- Ir adatom bearing a cyclic CCHCHCHCH ligand on Ir(100): rev-vdW-DF2 (remark: an adsorbate's ring lies on the surface, and has nearly left its metal) minimum Ir-Ir bond length between adsorbate and surface 2.48 Å, d_min(C–Ir), adsorbate C to surface Ir 2.14 Å, d(Ir–C) in the adsorbate 1.95 Å, maximum C–C bond distance in the adsorbate 1.50 Å